## monoclinic ordered Bi2Se1.5Te1.5 (Cm), Si atom occupying a Bi lattice site (site 3 of 4), substitution level 1/12
HSE06 results
remark: doubtful
net spin magnetisation per cell: 0.500 Bohr magnetons
max. atomic spin moment ms: 0.097 Bohr magnetons

## γ-AlLiO2, Co atom occupying an Al lattice site, substitution level 1/8
r2SCAN results
net spin magnetisation per cell: 4 Bohr magnetons
max. atomic spin moment ms: 2.802 Bohr magnetons

## orthorhombic GaAlInN3 (Pmm2), neutral In vacancy (site 2 of 2), supercell of 24 atoms
SCAN results
net spin magnetisation per cell: 3 Bohr magnetons
max. atomic spin moment ms: 0.527 Bohr magnetons

## ZnSnPAs (Pmm2), Si substituting for As, 25% Si
RPBE results
remark: doubtful
net spin magnetisation per cell: 0.157 Bohr magnetons
max. atomic spin moment ms: 0.022 Bohr magnetons

## CuPt-ordered InP0.5As0.5, neutral interstitial P, supercell of 28 atoms
PBEsol results
net spin magnetisation per cell: 0.926 Bohr magnetons
max. atomic spin moment ms: 0.138 Bohr magnetons

## monoclinic CuCdMg4O6 (P2/m), neutral O vacancy (site 3 of 4), supercell of 24 atoms
LDA results
remark: doubtful: the moment doesn't fit the electron count, so bands are partly filled on this k-mesh
net spin magnetisation per cell: 0.502 Bohr magnetons
max. atomic spin moment ms: 0.193 Bohr magnetons

## matlockite-type SrFBr (P4/nmm), S atom occupying a Br lattice site, substitution level 1/8
r2SCAN results
net spin magnetisation per cell: 0.998 Bohr magnetons
max. atomic spin moment ms: 0.520 Bohr magnetons

## rhombohedral CaCsH3 (R-3m), neutral Ca vacancy, (111) biaxial strain ε = -1% (indexed on the ordered crystal's axes), 45 atoms per cell
PBE results
net spin magnetisation per cell: 2 Bohr magnetons
max. atomic spin moment ms: 0.097 Bohr magnetons

## tetragonal GeTiO4 (P-42_1m), Nb atom occupying a Ti lattice site, substitution level 1/4
PBE results
net spin magnetisation per cell: 0.969 Bohr magnetons
max. atomic spin moment ms: 0.188 Bohr magnetons

## rutile MnF2 (P42/mnm), Fe substituting for Mn, 1 in 8
r2SCAN results
net spin magnetisation per cell: 1 Bohr magnetons
max. atomic spin moment ms: 4.215 Bohr magnetons

## rhombohedral NaKSb2O6 (R3), neutral Na vacancy, supercell of 40 atoms
PBE results
net spin magnetisation per cell: 1 Bohr magnetons
max. atomic spin moment ms: 0.057 Bohr magnetons

## trigonal ordered GaP0.5As0.5 (P3m1), neutral As vacancy, supercell of 36 atoms
PBEsol results
remark: doubtful
net spin magnetisation per cell: 0.240 Bohr magnetons
max. atomic spin moment ms: 0.020 Bohr magnetons

## trigonal MnSe (P-3m1), neutral interstitial O, supercell of 36 atoms
LDA results
remark: doubtful
net spin magnetisation per cell: 0.417 Bohr magnetons
max. atomic spin moment ms: 4.278 Bohr magnetons

## rhombohedral AlInZnS4 (R3m), Sn atom occupying an In lattice site, substitution level 1/4
PBEsol+D3(BJ) results
remark: doubtful
net spin magnetisation per cell: 0.000 Bohr magnetons
max. atomic spin moment ms: 0.000 Bohr magnetons

## tetragonal ZnCdMg2S4 (I-42m), Cu atom occupying a Zn lattice site, doped at 1 in 4, biaxially strained by +1.2% in the (001) plane
LDA results
net spin magnetisation per cell: 0.953 Bohr magnetons
max. atomic spin moment ms: 0.324 Bohr magnetons

## GaAl5N6 (Cm), neutral N vacancy (site 6 of 6), 36-atom cell
TPSS results
net spin magnetisation per cell: 1 Bohr magnetons
max. atomic spin moment ms: 0.180 Bohr magnetons

## cubic WCoBa2O6 (Fm-3m), neutral interstitial Co, supercell of 30 atoms
r2SCAN+rVV10 results
net spin magnetisation per cell: 7.984 Bohr magnetons
max. atomic spin moment ms: 2.585 Bohr magnetons

## WMo3Se8 (Pmm2), neutral Se-on-Mo antisite (site 1 of 3), 24-atom cell
rev-vdW-DF2 results
remark: doubtful: the moment doesn't fit the electron count, so bands are partly filled on this k-mesh
net spin magnetisation per cell: 0.611 Bohr magnetons
max. atomic spin moment ms: 0.185 Bohr magnetons

## cubic ReCs2Cl6 (Fm-3m), neutral Re vacancy, supercell of 36 atoms
PBE results
net spin magnetisation per cell: 5 Bohr magnetons
max. atomic spin moment ms: 1.577 Bohr magnetons

## orthorhombic Al2Ga2SbPAs2 (Fmm2), neutral P vacancy, supercell of 32 atoms
LDA results
remark: doubtful
net spin magnetisation per cell: 0.404 Bohr magnetons
max. atomic spin moment ms: 0.108 Bohr magnetons

## Sn2Si3C5 (Cm), neutral Sn vacancy (site 1 of 2), 30-atom cell
PBEsol+D3 results
net spin magnetisation per cell: 2 Bohr magnetons
max. atomic spin moment ms: 0.689 Bohr magnetons

## orthorhombic ZnSiN2 (Pna21), Ga substituting for Si, 25% Ga
HSE03 results
remark: doubtful: the k-mesh, or the interpolation on it, may be too coarse
net spin magnetisation per cell: 0.109 Bohr magnetons
max. atomic spin moment ms: 0.023 Bohr magnetons

## trigonal ordered Hf0.5Zr0.5Se2 (P-3m1), Br atom occupying a Se lattice site (next to 3 Zr), doped with 25% bromine and biaxially strained by +1.5% in the (0001) plane
LDA results
remark: doubtful
net spin magnetisation per cell: 0.248 Bohr magnetons
max. atomic spin moment ms: 0.088 Bohr magnetons

## rhombohedral ordered AlP0.4As0.6 (R3m), neutral Al vacancy (site 3 of 5), supercell of 70 atoms
r2SCAN results
net spin magnetisation per cell: 3 Bohr magnetons
max. atomic spin moment ms: 0.310 Bohr magnetons